CH₃CNHCH₃(ads) → CH₃CNHCH₂(ads) + H(ads) on the Ru(10-15) surface by r2SCAN+rVV10//rev-vdW-DF2 (remark: the same calculation in rev-vdW-DF2 missed its lab check) => activation barrier from the adsorbed reactant 0.58 eV